{"formula": "AlGeTe3", "sg": "R-3", "case": "temperature: 300, doping: 19", "xc": "scattering in proportion to the density of states in r2SCAN with spin-orbit coupling", "Seebeck coefficient at 300 K and an electron concentration of 10¹⁹ cm⁻³ (scattering rate proportional to the DOS) [uV/K]": -269, "Seebeck coefficient at 300 K and a hole concentration of 10¹⁹ cm⁻³ (scattering rate proportional to the DOS) [uV/K]": 180}